First-principles data

DFT-PBEsol gives SrCaTl in Pnma a magnetic moment per atom of 0.0 μB/atom. HSE06, on the structure from r²SCAN, of the electrons alone, at long wavelengths predicts that Ba3Gd2O5(O2) in C2/m has an optical birefringence from the HSE06 hybrid functional of 0.037 and a HSE06 refractive index of 1.885.